Computed values

PBEsol run on trigonal C₂SiTi (space group P3m1, #156), P3m1 order with 25% unlike pairs (remark: doubtful: it includes the strain energy of another functional's geometry) finished: energy relative to the P63mc order = -47.84 meV/atom
r2SCAN run on TaSSe (space group P-3m1), P-3m1 order with 25% unlike pairs (remark: doubtful: it includes the strain energy of another functional's geometry) finished: energy relative to the P63mc order = -0.691 meV/atom
PBE run on ZrSiC2 (space group P3m1), P3m1 order with 12% unlike pairs (remark: doubtful: it includes the strain energy of another functional's geometry) finished: energy relative to the P63mc order = -92.98 meV/atom
optB88-vdW run on NbSiC2 (space group P3m1), P3m1 order with 38% unlike pairs (remark: doubtful: it includes the strain energy of another functional's geometry) finished: energy relative to the P63mc order = -32.33 meV/atom
PBEsol run on HgMgSe2 (space group P3m1), P3m1 order with 25% unlike pairs finished: energy relative to the P63mc order = -4.530 meV/atom